gaseous Cu(acac)(N2) (name: (acetylacetonato)(dinitrogen)copper) was studied in B2GP-PLYP-D3(BJ)//ωB97X-D3(BJ) (remark: not checked against measurements; the ion is at best metastable), where its adiabatic electron affinity equals -0.39 eV and its anion vertical detachment energy equals 0.17 eV. Within ωB97M-V//ωB97X-D3(BJ), gaseous Ni(OH)(acac) (name: (acetylacetonato)(hydroxo)nickel) (remark: not checked against measurements) is found to have an adiabatic electron affinity of 1.14 eV and an anion vertical detachment energy of 1.49 eV. Within B2GP-PLYP-D3(BJ)//ωB97X-D3(BJ), gaseous SnH3(NiPr2) (name: (diisopropylamido)trihydridotin) (remark: not checked against measurements; the ion is at best metastable) is found to have an adiabatic electron affinity of -0.33 eV and an anion vertical detachment energy of 1.11 eV. gaseous Ni(CO)2(NCMe) (name: (acetonitrile)dicarbonylnickel) was studied in ωB97M-V//ωB97X-D3(BJ) (remark: not checked against measurements), where its adiabatic electron affinity equals 0.07 eV and its anion vertical detachment energy equals 1.03 eV.